First-principles data

Compound & Case & Functional & Remark & Binding energy (positive if bound) relative to 2 separate atoms of interstitial F 0.9 Å into the amorphous HfO2 (Fermi level at the VBM of monolayer WS2) [eV] & Binding energy (positive if bound) relative to 2 separate atoms of interstitial F 0.9 Å into the amorphous HfO2 (Fermi level at mid-gap of monolayer WS2) [eV] & Binding energy (positive if bound) relative to 2 separate atoms of interstitial F 0.9 Å into the amorphous HfO2 (Fermi level at the CBM of monolayer WS2) [eV] \\
\hline
an S vacancy with added 2 F near the interface of amorphous HfO2 on monolayer WS2 & 1.5 Å into the monolayer WS2 from interface 1 & r2SCAN+rVV10 & one site in one model; includes a wider rearrangement of the stack; not checked against measurements & 0.65 & -1.06 & -2.67 \\